DFT results

When Nb1 O4 W1 (No. 65) (+1% biaxial strain in the (001) plane) is calculated with DFT-PBE, the longest distance from Nb to its first shell of neighbours is 2.099 Å and the strain normal to the (001) plane is -0.722 %.
When TaNbN2 (Imm2) is calculated with DFT-PBEsol, the longest distance from Nb to its first shell of neighbours is 2.219 Å.
We ran DFT-PBEsol on Nb3WO8 (Immm) (-1.5% uniaxial strain along [010]) and found that its longest distance from Nb to its first shell of neighbours is 2.078 Å and its mean transverse strain is 0.343 %.
When TaNbO5 (Pmn21) (-1.5% biaxial strain in the (001) plane) is calculated with DFT (LDA), the longest distance from Nb to its first shell of neighbours is 2.235 Å and the strain normal to the (001) plane is 1.299 %.